DFT results

- reaction Mo((CH3)3CN)Cl* → Mo((CH3)3CN)* + Cl* on Mo(110): harmonic transition-state theory on r²SCAN+rVV10//rev-vdW-DF2 (remark: the same calculation in rev-vdW-DF2 missed its lab check on barriers) log10 of the forward rate constant in s⁻¹ (200 °C) 8.8, log10 of the forward rate constant in s⁻¹ (300 °C) 9.5, log10 of the forward rate constant in s⁻¹ (400 °C) 10.0
- bond scission of adsorbed SiF3CH3 that gives SiF2CH3* and F* on iridium (111): harmonic transition-state theory on RPBE//rev-vdW-DF2 (remark: the reactant is unbound in this method, so this means little) log10 of the forward rate constant in s⁻¹ (200 °C) -4.0, log10 of the forward rate constant in s⁻¹ (300 °C) -1.2, log10 of the forward rate constant in s⁻¹ (400 °C) 0.8
- the reaction Ta((CH3)3CN)(N(CH3)2)2* → Ta(N(CH3)2)2* + (CH3)3CN* on Al-terminated Al3Ta(110): harmonic transition-state theory on rev-vdW-DF2 (remark: this method missed its lab check on barriers; the saddle has no imaginary mode on a rigid slab) log10 of the forward rate constant in s⁻¹ (200 °C) -1.1, log10 of the forward rate constant in s⁻¹ (300 °C) 1.2, log10 of the forward rate constant in s⁻¹ (400 °C) 2.8, log10 of the backward rate constant in s⁻¹ (300 °C, per site at unit coverages) 3.4
- dissociation step *CH3NC(CH3)(O)NCH3 → *CH3NC(CH3)O + *CH3N on the (10-15) facet of Ru: harmonic transition-state theory on rev-vdW-DF2 (remark: this method missed its lab check on barriers) log10 of the forward rate constant in s⁻¹ (200 °C) 8.9, log10 of the forward rate constant in s⁻¹ (300 °C) 9.9, log10 of the forward rate constant in s⁻¹ (400 °C) 10.5, log10 of the backward rate constant in s⁻¹ (300 °C, per site at unit coverages) -5.6